First-principles data

Crystal	Space group	System	Theory	Substitution energy [eV]
Al1 Co1 Cu4 Ru2	R3m	Pd_Ru (next to 3 Al, 1 Co, 7 Cu and 3 Ru), 1 in 8	r2SCAN	-0.91
C2 Hf1 Nb2	C2/m	Y_Hf, 1 in 7	r2SCAN	0.99